DFT results

Within hybrid DFT (HSE06), monoclinic Ag2ZnSiSe3S (space group Cm) is found to have an atomic volume of 23.5 Å³/atom.

cubic perovskite CsCaF3 (space group Pm-3m) was studied in Boltzmann equation in r2SCAN, where its r2SCAN BTE coherent share of κ_lat at 300 K equals 9.85 %, its highest-to-lowest directional ratio of lattice thermal conductivity κ_l at 300 K obtained by solving the BTE with r2SCAN force constants equals 1.00, its worst-direction phonon thermal conductivity k_ph at 300 K (Boltzmann transport, r2SCAN) equals 2.90 W/m·K, its average frequency-normalised phonon linewidth at 300 K (Boltzmann transport, r2SCAN) equals 4.76 % and its lattice thermal conductivity (κ_xx + κ_yy + κ_zz)/3 at 300 K in r2SCAN equals 2.9 W/m·K.

Within DFT (r2SCAN), orthorhombic YVFe11 (space group Imm2) is found to have an atomic volume of 13.3 Å³/atom.

Within DFT (r2SCAN), marcasite-type OsTe2 is found to have a max. principal κ_L (300 K, BTE, r2SCAN) of 38.82 W/m·K.

Within hybrid DFT (HSE06), monoclinic Cu2SnSe2S (space group Cc) is found to have a formation energy from the elements of -0.40 eV/atom.

monoclinic Li3Zn2SbO6 (space group C2/m) was studied in DFT (r2SCAN), where its formation energy from the elements equals -1.88 eV/atom.

ZrV3O9 (space group C2/c) was studied in a symmetry test for piezoelectricity, where its maximum piezoelectric energy-harvesting FOM (e31,f)²/(ε_0ε_r) equals 0.0 GPa, its d_h equals 0.0 pC/N, its maximum shear-mode piezoelectric charge coefficient equals 0.0 pC/N and its largest squared coupling factor of the thickness-shear mode equals 0.0 %.

HgPd4Te3 (space group Imm2) was studied in DFT (r2SCAN), where its formation energy from the elements equals -0.33 eV/atom.

Within r2SCAN+rVV10, black orthorhombic CsPbI3 is found to have a ρ of 5.13 g/cc, an E_hull (compound itself excluded from the hull) of 26 meV per atom and a cohesion energy of 2.82 eV/atom.

Within r2SCANh, orthorhombic KTiTaO5 (space group Pnma) is found to have a formation energy from the elements of -3.08 eV/atom.

trigonal GaGeO3 (space group P-31m) was studied in r2SCANh, where its atomic volume equals 12.5 Å³/atom.

Within DFT (r2SCAN), tetragonal ThCo2B2 (space group I4/mmm) is found to have an atomic volume of 12.6 Å³/atom.

Within DFT (r2SCAN), a (001) slab of monoclinic V6O13 (space group C2/m) is found to have a surface energy of 0.40 J/m².

tetragonal NaBaTeF (space group P4/nmm) was studied in r2SCAN+rVV10, where its net magnetization equals 0.00 μ_B/atom.

Within Eliashberg theory (on r2SCAN's linear response, with PBEsol's spin-orbit correction), tetragonal Ta5Se2 (space group I4/mmm) is found to have a Sommerfeld coefficient γ (r2SCAN, SOC-corrected where applicable) of 20.84 mJ/(mol K²), a superconducting transition temperature from anisotropic Eliashberg theory in r2SCAN, including any correction for spin-orbit coupling of 5.8 K, an electron-phonon coupling strength of 0.77, an isotropic Eliashberg T_c (r2SCAN, SOC-corrected where applicable) of 4.4 K, a r2SCAN pairing gap variation over the Fermi surface, with spin-orbit correction if any of 74 % and a clean-limit λ_L (r2SCAN, SOC-corrected where applicable) of 80 nm.

BaSn2S3 (space group P21/m) was studied in r2SCAN's bands fitted to HSE06's (with spin-orbit coupling), where its electronic band gap used (HSE06 hybrid functional, spin-orbit effects included) equals 1.83 eV.

trigonal SrMg2Sb2 (space group P-3m1) (temperature: 300) was studied in Boltzmann equation in PET-OMat, on a structure that the potential relaxed and DFT didn't, where its proportion of lattice thermal conductivity due to interband phonon tunnelling at 300 K (Boltzmann transport, machine-learned interatomic potential) equals 1.39 %, its relative contribution of four-phonon processes to the scattering of heat-carrying modes at 300 K, from the Boltzmann transport equation with a machine-learned potential equals 13.2 %, its Λ_50 at 300 K (phonon BTE, MLIP) equals 31.7 nm, its 300 K lattice thermal conductivity (LTC) along a from the Peierls–Boltzmann equation using a machine-learned potential equals 5.38 W/m·K, its κ_L along b at 300 K (BTE, MLIP) equals 5.38 W/m·K and its lattice thermal conductivity along [001] at 300 K obtained by solving the BTE with MLIP force constants equals 5.29 W/m·K.

hexagonal Y10Sn3Te3 (space group P-62m) was studied in r2SCAN, for the best-conducting or the mean polarisation (remark: above a zero of ε1 at 0.88 eV that is too damped to count), where its lowest plasmon excitation energy (polarization-averaged or polarized along the best-conducting direction) equals 14.62 eV.

Within DFT (r2SCAN), tetragonal Zn4SeS3 (space group I-42m) (temperature: 300) is found to have a lattice contribution to the c-axis thermal conductivity at 300 K from Boltzmann transport theory at the r2SCAN level of 23.54 W/m·K.

Within DFT (r2SCAN), a (100) slab of monoclinic Pb2OSe (space group P21/m) is found to have a surface energy of 0.21 J/m².

Within DFT (r2SCAN), a (211) slab of CsCl-type TiTc is found to have a surface energy of 2.84 J/m².

Within r2SCANh, orthorhombic LaScO3 (space group Pnma) (remark: without LO-TO splitting) is found to have a highest Γ-point phonon frequency of 679 cm⁻¹.

A (301) slab of tetragonal Nb8Re (space group I4/mmm) was studied in DFT (r2SCAN), where its E_vac − E_F equals 4.52 eV.

trigonal Fe2Co3Ga (space group P-3m1) was studied in DFT (r2SCAN), where its CIELAB a* − b* equals -7.1.

Within DFT (r2SCAN), triclinic Na4WO5 (space group P-1) is found to have an ε_∞ (r2SCAN) of 3.21.

Within r2SCAN+U+rVV10, rhombohedral CaTi(BO3)2 (space group R-3) is found to have a computed band gap of 3.72 eV.

Within r2SCAN+rVV10, orthorhombic CuSbS (space group Pnma) is found to have a modulus of rigidity of 27 GPa and an elastic modulus of 70 GPa.

HfTi2N2 (space group Immm) was studied in DFT (r2SCAN), where its modulus of rigidity equals 142 GPa and its elastic modulus equals 348 GPa.

A (01-13) slab of trigonal Bi4In2Se9 (space group P-3c1) was studied in r2SCAN+rVV10 (remark: perhaps lowered by a distortion), where its surface energy equals 0.42 J/m².

Within r2SCAN+DMFT at 600 K with no U on the anions and a fixed double counting, hexagonal Zr5CoSb3 (space group P63/mcm) is found to have a visible light transmittance of a 10 nm metal film (DMFT) of 27 %, an energy gap of the paramagnetic phase in the DMFT optical-response calculation of 0.0 eV, a conductivity spectral weight from 0 to 0.5 eV in DMFT, normalised to its band-theory value of 99 %, an optical absorption coefficient α at λ = 5000 nm (DMFT) of 30.0 per μm, a R(5000 nm) from DMFT of 85 % and a share of incident solar energy absorbed by a flat surface in DMFT of 45.3 %.

Within Meep, on r2SCAN+U with the gap of HSE06, orthorhombic Nd3FeO6 (space group Cmc21) is found to have a wire-grid polarizer extinction ratio at 248 nm of 5.1 dB and a wire-grid polarizer transmittance at 248 nm of 83 %.

monoclinic MgCd2Te3 (space group Cc) was studied in r2SCAN+rVV10, where its K_0 equals 41 GPa.